Computed values

At the r²SCAN level, orthorhombic Gd2MgCo2 (space group Cmmm) shows a density of 6.84 g/cm^3, a decomposition energy ΔE_d (compound minus competing phases) of 15 meV atom⁻¹, a cohesive energy (E_coh) of 3.93 eV atom⁻¹ and a Fermi-level density of states of 0.69 per eV per atom. At the r²SCAN level, SrWN3 (space group C2/m) shows a calculated electronic band gap of 1.57 eV. At the r²SCAN level, tetragonal Hf2Ge (101) (space group I4/mcm) shows a work function Φ of 3.49 eV. According to G0W0 with the Bethe-Salpeter equation (from r2SCAN), monoclinic Zr5Ti7O24 (space group Pc) has a calculated optical gap E_opt from G_0W_0 plus the Bethe-Salpeter equation of 4.20 eV, a lowest direct excitonic transition energy from G₀W₀ and the Bethe–Salpeter equation of 4.21 eV and a calculated exciton binding energy included in the optical gap of 0.84 eV. At the r²SCAN level, Ca3Pd6Ga2 (space group Im-3m) shows a density of 6.94 g/cm^3, a decomposition energy ΔE_d (compound minus competing phases) of 18 meV atom⁻¹, a cohesive energy (E_coh) of 4.09 eV atom⁻¹ and a Fermi-level density of states of 0.39 per eV per atom. At the r²SCAN level, double perovskite Ba2MgUO6 shows a self-trapped electron level depth of 1.58 eV and an electron self-trapping energy of 0.80 eV. According to r2SCAN+rVV10, orthorhombic KGaSb4 (space group Pnma) has an average volume per atom of 32.4 Å^3/atom. At the RPBE level, C54 TiSi2 (space group Fddd) shows a RPBE-calculated hydrogen adsorption energy ΔE_H* of -0.119 eV. According to r²SCAN, cubic ScGe (001) (space group Fm-3m) has a surface energy of 0.85 J m-2. At the r²SCAN level, monoclinic Zn15PtO16 (space group Cm) shows a density of 6.17 g/cm^3 and a cohesive energy (E_coh) of 3.75 eV atom⁻¹. According to DD-r2SCANH with spin-orbit coupling, Cu2CdTiSeS3 (space group Cm) has a calculated electronic band gap of 1.44 eV. According to the study of adsorption in HSE06 (starting from r2SCAN+rVV10's structures), hexagonal ordered InTe0.5Se0.5 (11-24) (space group P-6m2) has an E_ads of CO (HSE06) of -0.29 eV. At the r²SCAN level, Sr2AgGe3 (space group Fmmm) shows a density of 5.49 g/cm^3, a decomposition energy ΔE_d (compound minus competing phases) of -50 meV atom⁻¹, a cohesive energy (E_coh) of 3.62 eV atom⁻¹ and a Fermi-level density of states of 0.14 per eV per atom. According to revTPSS, orthorhombic TiNb4Mo3 (space group Pmmm) has an average volume per atom of 16.6 Å^3/atom. According to r²SCAN, tetragonal Tl2MgSnS4 (110) (space group I-42m) has a surface energy of 0.14 J m-2. At the r2SCAN+U, scaled to measurement level, monoclinic CaAl2O4 (space group P21) shows an E_em(Mn²⁺) from r²SCAN+U of 2.29 eV. At the r²SCAN level, orthorhombic La5RhSb2 (011) (space group Pnma) shows a r2SCAN molecular adsorption energy of H2O of -0.83 eV. According to r²SCAN, cubic TiFe5 (space group F-43m) has a bulk modulus of 160 GPa. At the r²SCAN level, a neutral v_O center in scheelite-type ScVO4 (O-rich) shows a formation energy of 3.87 eV. At the derived from HSE06, and from the study of doping limits (r2SCAN, against HSE06's band edges) level, CuCd2AlS4 (space group I-42m) shows a doping-limit window width of 1.25 eV. At the RPBE level, the (10-10) surface of hexagonal Rb3Bi (space group P63/mmc) (remark: on (10−10), next to Bi and Rb) shows a RPBE energy barrier for dissociative chemisorption of N2(g) of 5.26 eV, a dissociative chemisorption energy of N2 with fragments on neighbouring sites at the RPBE level of 3.87 eV and a N2 dissociation TS energy (RPBE) of 5.261 eV. At the r2SCAN+rVV10 level, Sr2Bi2S5 (space group Pnma) shows a net spin moment of 0.00 μ_B/atom. At the a learned potential, on slabs that it relaxed and DFT didn't level, tetragonal Cu2BeSiTe4 (space group I-4) shows an area-weighted surface energy of the Wulff shape (MLIP-relaxed slabs, no DFT relaxation) of 0.64 J m-2, a fractional contribution of the dominant facet family to the Wulff surface area, using MLFF-relaxed rather than DFT-relaxed slabs of 33 %, a flatness of the equilibrium crystal shape from slabs relaxed with a machine-learning potential rather than DFT of 1, an elongation of the Wulff construction from slabs optimized with a machine learning interatomic potential but not with DFT of 1.08 and an ECS sphericity from MLFF-relaxed slabs without DFT relaxation of 0.96. At the r²SCAN level, cubic PtBe5 (space group F-43m) shows an average volume per atom of 8.8 Å^3/atom. At the r2SCAN+rVV10 level, triclinic KSb2Se4 (001) (space group P-1) shows a surface energy of 0.28 J m-2. According to RPBE, the (11-22) surface of PdBi (space group P63/mmc) has a RPBE-calculated hydrogen adsorption energy ΔE_H* of 0.18 eV, a RPBE-calculated oxygen adsorption energy ΔE_O* of 1.49 eV and a RPBE adsorption energy difference E_ads(H) − E_ads(O) of -1.31 eV. At the r²SCAN level, the (111) surface of LiPd2Sn (space group Fm-3m) shows a surface energy of 1.03 J m-2. At the r²SCAN level, a S_i center in orthorhombic Hf5Ge4 (space group Pnma) shows an E_b of one added S atom of -0.85 eV, a ΔV on adding one S atom of 16.9 Å^3 and a change in total magnetic moment of the cell on adding one S atom of 0.00 μ_B. According to r²SCAN, hexagonal Hf5GaSn3 (10-10) (space group P63/mcm) (remark: on (10−10), O next to Hf, H to Hf and Sn) has a dissociation barrier of adsorbed H2O (r2SCAN) of 0.47 eV, an E_FS(H2O dissociation, adjacent fragments, r²SCAN) of -2.08 eV and a r²SCAN transition state energy for dissociative chemisorption of H2O of -0.407 eV. According to r²SCAN, orthorhombic TbRhO3 (space group Pnma) has a shear modulus of elasticity of 78 GPa and a Young modulus of 208 GPa. At the the study of adsorption in HSE06 (starting from r2SCAN's structures) level, tetragonal PrCu2Ge2 (112) (space group I4/mmm) shows an E_ads of COOH (HSE06) of -1.24 eV, an E_ads of HCOO (HSE06) of -2.20 eV and an E_ads(COOH) − E_ads(HCOO) (HSE06) of 0.957 eV. According to r²SCAN, cubic Mg6ZrS8 (space group Fm-3m) has a density of 2.90 g/cm^3, a decomposition energy ΔE_d (compound minus competing phases) of 18 meV atom⁻¹ and a cohesive energy (E_coh) of 4.31 eV atom⁻¹.